First-principles data

r²SCAN+rVV10 run on single Fe adatom supported on a MoS2 monolayer sheet finished: d_TS(ad–S), shortest, lowest-barrier hop = 2.09 Å, z_TS − z_top(clean) for the lowest-barrier hop = 1.17 Å, q_Bader(TS), lowest-barrier hop = 0.72 e, magnitude of the adatom's Hirshfeld spin moment at the transition state of the lowest-barrier hop = 2.52 Bohr magnetons
RPBE run on a single Cu adatom on Co(0001) with a quarter monolayer of S (remark: the added element's arrangement is assumed) finished: adatom–S bond length (shortest) at the most stable site = 2.33 Å, vertical adatom height in the most favourable adsorption site, referenced to the clean surface's outermost atom = 0.38 Å, Bader charge in the most favourable adsorption site = 0.39 e, adatom local spin magnetic moment, magnitude, by Hirshfeld analysis at the energetically most favourable site = 0.07 Bohr magnetons
r²SCAN+rVV10 run on atomic Ti on a single HfS2 sheet (1T polytype, isolated adatom) (remark: may depend on the cell and k-mesh) finished: d_TS(ad–S), shortest, lowest-barrier hop = 2.35 Å, z_TS − z_top(clean) for the lowest-barrier hop = 1.22 Å, q_Bader(TS), lowest-barrier hop = 1.21 e, magnitude of the adatom's Hirshfeld spin moment at the transition state of the lowest-barrier hop = 2.06 Bohr magnetons
r²SCAN+rVV10 run on a single Co adatom on Cu(111) with a quarter monolayer of S (remark: the added element's arrangement is assumed) finished: d_TS(ad–S), shortest, lowest-barrier hop = 2.38 Å, z_TS − z_top(clean) for the lowest-barrier hop = 0.30 Å, q_Bader(TS), lowest-barrier hop = 0.69 e, magnitude of the adatom's Hirshfeld spin moment at the transition state of the lowest-barrier hop = 2.10 Bohr magnetons